DFT results

Crystal & Space group & Case & Functional & ΔE vs. the undeformed cell [meV per atom] & ⟨σ∥⟩ (tension positive) [GPa] \\
\hline
Li2CdSnS4 & Pmn21 & +3.6% biaxial strain in the (001) plane, other dimensions held & PET-MAD-S 1.6 (machine-learned potential) & 16.39 & 2.933 \\